Simulation summary

According to DFT-PBEsol, Be4TeO3 (No. 38) has an optical reflectivity at a wavelength of 589 nm of 17.43 %, a real refractive index (589 nm) of 2.415, an imaginary refractive index (589 nm) of 0.190, a real refractive index (193 nm) of 1.990 and an imaginary refractive index (193 nm) of 1.471.
According to r²SCAN+D3(BJ), Na2PbOTe (No. 123) (using the Na2CdOTe cell parameters) has an optical reflectivity at a wavelength of 589 nm of 32.55 %, a real refractive index (589 nm) of 3.159, an imaginary refractive index (589 nm) of 1.199 and a real refractive index (193 nm) of 1.593.